DFT results

Formula	Space group	Method	Result
NaRbZnS2	P3m1	HSE06 hybrid DFT	density 2.991 g cm⁻³; average nearest-neighbor distance ⟨dNN⟩ 2.622 Å; lattice parameter along the a axis 4.278 Å; c 8.336 Å; mean distance d_avg of the 7 nearest atoms from the Rb site 3.461 Å
In2GeS	I-42d	HSE06 hybrid DFT	density 4.979 g cm⁻³; average nearest-neighbor distance ⟨dNN⟩ 2.614 Å; lattice parameter along the a axis 6.017 Å; c 12.32 Å; S–neighbour distance averaged over the 4 closest atoms 2.652 Å